Crystal & System & Functional & Bader charge of the reacting W atom at the transition state [e] & Bader charge of the reacting Hf atom at the transition state [e] & Bader charge of the reacting Cl atom at the transition state [e] \\
\hline
bare W(110) & reaction HfCl4 → HfCl3* + Cl* at a full inhibitor layer of pentanenitrile (bound by BuCN → C5H8N* + ½ H2; 2.7 per nm²), 1.48 nm² cell & r²SCAN+rVV10 & 0.04 & 2.40 & -0.68 \\